Computed values

Within WC, the (100) surface of Si2C in I-4m2 (9.7 Å film) is found to have an electronic density of states near the Fermi level (within about 0.2 eV) of 0.153 states/eV per atom.

The (110) surface plane of intermetallic Hf3Cu in P4/mmm, no. 123 (6.6 Å film) was studied in rVV10, where its electronic density of states near the Fermi level (within about 0.2 eV) equals 1.493 states/eV per atom.

Within HSE06, the (110) surface plane of intermetallic Pt5Pd3 in P4/mmm, no. 123 (5.9 Å film) (remark: doubtful) is found to have an electronic density of states near the Fermi level (within about 0.2 eV) of 1.030 states/eV per atom.

The (11-20) surface plane of yttrium hafnium nitride YHfN2 in R-3m, no. 166 (4.9 Å film) was studied in optB88-vdW, where its electronic density of states near the Fermi level (within about 0.2 eV) equals 0.528 states/eV per atom.

Within r2SCAN, the (010) surface plane of intermetallic TiAl5 in Cmmm, no. 65 (12.5 Å film) is found to have an electronic density of states near the Fermi level (within about 0.2 eV) of 0.460 states/eV per atom.

The (001) surface of Ta5Ru6Cu in Immm (19.7 Å film) was studied in r2SCAN, where its electronic density of states near the Fermi level (within about 0.2 eV) equals 0.522 states/eV per atom.

The (110) surface plane of intermetallic V4MoPt5 in P4/mmm, no. 123 (5.7 Å film) was studied in HSE06, where its electronic density of states near the Fermi level (within about 0.2 eV) equals 0.813 states/eV per atom.

The (110) surface plane of intermetallic BaCaAu2 in P4/mmm, no. 123 (8.0 Å film) was studied in r2SCAN, where its electronic density of states near the Fermi level (within about 0.2 eV) equals 0.693 states/eV per atom.